When the reaction Si-N + H2 → Si-H + H-N of one molecule with one Si-N bond in hydrogenated silicon-rich silicon nitride (SRN, a-SiN:H, H atomic fraction 13%) represented by Si52N56H16 (at one 1.79 Å bond picked for a low transition state, with the attacked Si bonded to 2 N and 2 Si, and the leaving N to 3 Si at angles of 112° and 115° to the bond, with the molecule beside it, before it reacts) is calculated with r2SCAN+rVV10 (remark: the glass is a bond-switching model), the Bader charge of the attacked Si is 1.40 e, the Bader charge of the leaving N is -2.29 e, the Bader charge of the molecule's attacking H is -0.01 e and the Bader charge of the transferred H is -0.01 e. When a Ru monovacancy (V_Ru) in AlRu [#221] is calculated with PBEsol + defect scattering theory (remark: not checked against measurements), the residual resistivity in the dilute limit is 5.90 μΩ cm per at.%. We ran rev-vdW-DF2 on the decomposition of surface-bound C2H6 to 2 surface-bound CH3 fragments on the Cu(111) facet and found that its C-C distance in the transition state (breaking bond) is 2.20 Å, its magnitude of the transition state's imaginary frequency (rigid slab) is 473 cm-1, its net Bader charge on the adsorbate in the transition state is -0.10 e and its zero-point correction to the forward barrier is -0.12 eV. When the reaction N2H4* → NH2NH* + H* on Ru(0001) precovered with 1.9 (Cp) per nm² (1.59 nm² cell) is calculated with harmonic transition-state theory on rev-vdW-DF2 (remark: this method missed its lab check on clean surfaces' barriers), the log10 of the forward rate constant in s⁻¹ (200 °C) is 6.9, the log10 of the forward rate constant in s⁻¹ (300 °C) is 8.1, the log10 of the forward rate constant in s⁻¹ (400 °C) is 8.9 and the log10 of the backward rate constant in s⁻¹ (300 °C, per site at unit coverages) is 0.2. When a free-standing (101) slab of polar orthorhombic (Pca21) HfO2 with 4 cation layers (polar axis c, bare) is calculated with r2SCAN+rVV10 (remark: not checked against measurements), the energy of the crystal that it was cut from relative to the bulk monoclinic (P21/c) phase is 44.8 meV per cation and the vacuum level at the polarization's positive face minus that at its negative face is -1.14 eV. When the reaction Mo(MeCp)(CO)2(NO) → O* + C8H7MoNO2* (Mo(MeCp)(CO)2(NO) = dicarbonyl(methylcyclopentadienyl)(nitrosyl)molybdenum) at a full inhibitor layer of acetylacetone (enol) (bound by Hacac → C5H7O2* + ½ H2; 3.3 per nm²) on bare Mo(110) (1.54 nm² cell, gas at 10 Pa) is calculated with transition-state theory on rev-vdW-DF2//r2SCAN+rVV10 (remark: not checked against measurements; a higher saddle may lie on the way; the inhibitors move aside, over an unknown barrier; with estimated vibrations), the Arrhenius activation energy of the reaction from the adsorbed state (250 °C) is 2.34 eV, the log10 of the rate constant of the reaction from the adsorbed state in s⁻¹ (250 °C) is -13.0 and the log10 of the reaction probability per collision (250 °C) is -26.7. We ran r2SCAN+rVV10 on a surface Al atom (bonded to 6 Al, and to F of the adsorbate; 0.4 Å above the adsorbate-free surface's top heavy atom; one of 2 alike) beside the adsorbed product of the step MoF6 → MoF5* + F* on Al(111) (clean surface) (coverage 0.91 per nm²) (remark: the product may have lower forms) and found that its shortest bond length Al-Al is 2.81 Å, its longest bond length Al-Al is 2.94 Å and its bond length Al-F (to the adsorbate) is 1.82 Å. We ran HSE06-D3//r2SCAN+rVV10 on HNMe2 adsorbed on Si(100)-(2×1), with one H on each dimer atom (coverage 0.85 per nm², intact) (remark: not checked against measurements) and found that its adsorption energy (negative if bound) is -0.34 eV. We ran r2SCAN-D4//ωB97X-D3(BJ) on the gas-phase dissociative electron attachment e⁻ + SiCl2(NH2) → SiCl(NH2) + Cl⁻ (remark: not checked against measurements) and found that its thermochemical threshold energy at 0 K is -0.57 eV. We ran ωB97M-V/C-PCM//B3LYP-D4 on the aqueous cleavage of the Si-Cl bond of SiH3-Cl by acid hydrolysis with H3O⁺ (3 further explicit waters, etchant at 1 mol/L, associative path) (remark: this method missed its lab check; no saddle was found, so a constrained structure stands in for it; probably too high, as the hydronium must stay beside the bond) and found that its Gibbs energy of the first transition state relative to the separated reactants (Si-O forms, 25 °C) is 64.8 kJ/mol. When the gas-phase reaction Al(CH3CH(CH2)CH3)Br2 → Al(CH3CH(CH2)CH3)Br + Br is calculated with r2SCAN+rVV10//PBE0-D3(BJ) (remark: not checked against measurements), the reaction enthalpy at 298 K is 418.9 kJ/mol. When the reaction NCCN* → 2 CN* on Rh(211) is calculated with optB88-vdW//rev-vdW-DF2 (remark: not checked against measurements), the reaction energy (each species adsorbed separately) is -1.81 eV. When a rutile (001) TiO2/GeO2 SL (1 and 1 cation planes in turn, stress-free, space group Cmmm, the ideal rutile cell's axes a ≤ b) is calculated with r2SCAN+rVV10 (remark: this method missed its lab check; undoped rutile TiO2 comes out much too soft), the soft-mode frequency along a is 247 cm-1, the soft-mode frequency along b is 247 cm-1, the soft-mode frequency along c is 125 cm-1, the soft-mode share of the ionic permittivity along a is 0.55, the soft-mode share of the ionic permittivity along b is 0.55 and the soft-mode share of the ionic permittivity along c is 0.75. When a native N interstitial (N_i) in wurtzite AlN [#186] (charge +1, spin 1, about Cs symmetry, nucleus: Al with 4 N at 1.84 to 1.90 Å, 1.9 Å from the atom with the most spin) is calculated with HSE06, the quadrupole coupling eQVzz/h of ²⁷Al is 13.0 MHz, the field-gradient asymmetry η is 0.40, the net spin on the atom (in its Voronoi cell) is 0.028 electrons, the net s spin on the atom (in its PAW sphere) is 0.005 electrons, the net p spin on the atom (in its PAW sphere) is 0.013 electrons and the net d spin on the atom (in its PAW sphere) is 0.010 electrons. When an O atom (bonded to 3 In and 1 Zn; 3.80 Å from the defect) at interstitial H (charge -1; as a hydroxyl; nearest metals Zn at 2.5 Å, In at 2.5 Å, In at 2.5 Å, In at 2.7 Å and Zn at 2.9 Å) in amorphous oxide with a metal composition of In:Ga:Zn = 4:2:3 is calculated with r2SCAN (remark: not checked against measurements; a learned potential made the glass; it may ionize in a larger cell; metals trap two of the electrons, and in HSE06 such forms are almost never as stable as charge +1; without the cell's charged background, about 0.2 eV higher per unit of positive charge; with the core hole its sign may differ), the initial-state O 1s binding-energy shift (relative to its element's mean in the defect-free film) is 0.13 eV and the initial-state O 1s binding-energy shift (relative to the same atom without the defect) is -0.02 eV. We ran HSE06 on an interstitial Cl atom (Cl_i) in trigonal Te (with the pure elements as reservoirs) (remark: an unsure finite-size correction; a lower state may be missing; not checked against measurements) and found that its formation energy with Fermi level in mid gap is 0.98 eV, its most stable charge with Fermi level in mid gap is 1 e, its formation energy with Fermi level at valence band top (charge +1) is 0.62 eV and its formation energy with Fermi level at valence band top (charge -1) is 1.60 eV. We ran a collision-limit estimate on r2SCAN-D4//PBE0-D3(BJ) on the gas-phase reaction [Li(NH2)]2 → 2 Li(NH2) (remark: not checked against measurements) and found that its log10 of an upper bound on the high-pressure rate constant in s⁻¹ (200 °C) is -9.7, its log10 of an upper bound on the high-pressure rate constant in s⁻¹ (300 °C) is -5.0 and its log10 of an upper bound on the high-pressure rate constant in s⁻¹ (400 °C) is -1.6. When an O atom (bonded to 2 In and 2 Zn at 1.97 to 2.24 Å) in amorphous oxide with a metal composition of In:Ga:Zn = 2:1:1 (defect-free, quenched sample 5) is calculated with r2SCAN with semicore states (remark: such values missed their lab check; a learned potential made the glass), the quadrupole coupling C_Q of ¹⁷O is -2.04 MHz. When the oxidative addition reaction Ni(PF3)3 + H2 → NiH2(PF3)3 in the gas phase is calculated with ωB97M-V//ωB97X-D3(BJ) (remark: this method missed its lab check on transition metals' reaction enthalpies; a species has a lower, rearranged form), the reaction enthalpy at 298 K is 1.8 kJ/mol, the Gibbs energy of reaction at 100 °C and 1 bar is 49.1 kJ/mol, the Gibbs energy of reaction at 200 °C and 1 bar is 61.9 kJ/mol, the Gibbs energy of reaction at 300 °C and 1 bar is 74.7 kJ/mol and the Gibbs energy of reaction at 400 °C and 1 bar is 87.6 kJ/mol. When an O atom (neighbours Zn at 2.05 Å (which has 4 O), In at 2.05 Å (5 O), Zn at 2.07 Å (4 O), In at 2.28 Å (5 O); 2.5 Å from the defect) at an O vacancy (charge +2; the missing O was bonded to 1 In and 3 Zn; nearest metals Zn at 2.0 Å, Zn at 2.0 Å, Zn at 2.3 Å, In at 2.7 Å and In at 3.3 Å) in amorphous indium-zinc oxide (2:1 In:Zn) is calculated with LAK ΔSCF on r2SCAN geometries (remark: not checked against measurements; a learned potential made the glass; without the cell's charged background, about 0.2 eV higher per unit of positive charge), the core-level O 1s binding-energy shift (relative to its element's mean in the defect-free film) is 0.25 eV. We ran HSE06 (partly with r2SCAN force constants) + T-matrix and Boltzmann transport on Zr at the B position (Zr_B) in c-BN (charge +1, no free-carrier scattering, 1e20 defects/cm³) (remark: the same calculation in r2SCAN missed its lab check on dopants that give free carriers; the defect's scattering is probably a little low; from a small supercell, whose images affect the defect strongly) and found that its lattice thermal conductivity at 200 K is 343 W/(m K), its lattice thermal conductivity at 400 K is 277 W/(m K) and its lattice thermal conductivity at 600 K is 250 W/(m K). When an O vacancy in amorphous In-Ga-Zn oxide (In:Ga:Zn = 1:3:6) (154-atom sample no. 4, Fermi level at the conduction band minimum, against ½O2) is calculated with HISS (remark: a learned potential made the glass; not checked against measurements; corrected for the glass's own relaxation), the formation energy at the most stable site (charge +2) is 3.80 eV. We ran PBEsol + transition-state theory with r2SCAN vibrations on a native Ni interstitial (Ni_i) in NiAl3 [#62] (remark: the same calculation in r2SCAN missed its lab check on diffusion in compounds) and found that its log10 of the defect's own diffusion coefficient in cm²/s at 300 °C (along c) is -13.5. When gaseous ZrCl2(NEt2)⁺ (singlet, rearranged, cation of: dichloro(diethylamido)zirconium) is calculated with ωB97X-D3(BJ), the shortest Zr-Cl distance is 2.297 Å and the Zr-N distance is 1.924 Å.